Simulation summary

With r2SCAN+D3(BJ), we obtain for a two-dimensional structure of Hf₂Se₆Ti [No. 12] (1 monolayer) an ionization potential of 5.69 eV.
Calculations on an ordered Hg₀.₈Zn₀.₂Te(112̄0) slab [No. 160] (4.5 Å thick layer) with r2SCAN meta-GGA yield a surface energy of 0.13 J/m2.
Calculations on a zinc-on-indium substitution in AsBiGaIn [No. 160] (on 1 of 7 sublattice sites) with r2SCAN+rVV10 yield a substitution energy of 0.31 eV.
Calculations on 211 MAX phase AlCNb₂ (ε_biaxial = -0.75%, strain plane (0001) in the ordered-cell basis) with GGA-PBE yield a density of states within about 0.4 eV of the Fermi level of 0.363 states/eV per atom.
Calculations on GaAlPSb [Cm] (under -1.5% of biaxial strain in the (10-10) plane (on the ordered crystal's own axes)) with PBEsol+D3 yield a calculated widest gap near the Fermi level of 0.250 eV and a calculated gap between filled and empty levels of 0.250 eV.
Calculations on MoSi₆W₂ [No. 21] with AM05 yield a calculated gap between filled and empty levels of 0.000 eV.
With PBE+D3(BJ), we obtain for a neutral vacant selenium site in rock-salt strontium monoselenide (supercell size: 32 atoms, chemical potential limit: Se-rich) (remark: doubtful: it includes the strain energy of another functional's geometry) a formation energy of 4.81 eV.
With GGA-PBE, we obtain for TiWNi2 [P4/mmm] a magnetic moment of 0.00 μB/atom.